Simulation summary

According to r2SCAN+rVV10 with HSE06 band edges, CuInS₂(110) (I-42d) covered by Na₂Se(110) (Fm-3m) has a valence band offset of Na₂Se with respect to CuInS₂ of -0.795 eV and a conduction band offset of Na₂Se with respect to CuInS₂ of 0.964 eV.
According to r2SCAN+rVV10 with HSE06 band edges, B(10-11) (R-3m) covered by AlTaO₄(010) (Pbcn) has a valence band offset of AlTaO₄ with respect to B of -4.31 eV and a conduction band offset of AlTaO₄ with respect to B of -1.38 eV.
At the r2SCAN+rVV10 with HSE06 band edges level, TiO₂(100) (P4₂/mnm) covered by Zn₂V₂O₇(111) (C2/m) shows a valence band offset of Zn₂V₂O₇ with respect to TiO₂ of -0.413 eV and a conduction band offset of Zn₂V₂O₇ with respect to TiO₂ of -0.336 eV.
At the r2SCAN+rVV10 with HSE06 band edges level, P-4m2 CdZnTe2(112) [zincblende (110)] on Fm-3m HfO2(110) shows a valence band offset of CdZnTe₂ with respect to HfO₂ of 2.80 eV and a conduction band offset of CdZnTe₂ with respect to HfO₂ of -1.10 eV.